Simulation summary

MgCdSn [P63mc, no. 186] by r2SCAN => V/N 25 Å³ per atom
MnPtGe [Pnma], no spin by r2SCAN => V/N 13 Å³ per atom
KCuMnF6 [I4/mmm, no. 139] by r2SCAN+U => V/N 14 Å³ per atom
Si(BO3)F [R3, no. 146] by r2SCAN+rVV10 => V/N 14 Å³ per atom
K2BaAs2 [P42/mnm, no. 136] by r2SCAN+rVV10 => V/N 33 Å³ per atom
AcRhGe3 [I4mm, no. 107] by r2SCAN => V/N 21 Å³ per atom
SmIrAl4Si2 [P4/mmm, no. 123] by PBE => V/N 18 Å³ per atom
Cr2S2Br [Pnma, no. 62] by r2SCAN => V/N 20 Å³ per atom
AlReTcO6 [P42nm, no. 102] by r2SCAN => V/N 10 Å³ per atom
RaHfF6 [R-3, no. 148] by PBE0 => V/N 16 Å³ per atom
Cu4NbS4Cl [Ima2, no. 46] by r2SCAN+rVV10 => V/N 19 Å³ per atom
UCu2As2 [P-3m1, no. 164] by r2SCAN => V/N 19 Å³ per atom